Ga₃InN₂As₂ (No. 6), selenium replacing arsenic (next to 3 Ga and 1 In), sublattice concentration 1/8 by PBEsol → substitution energy -0.58 eV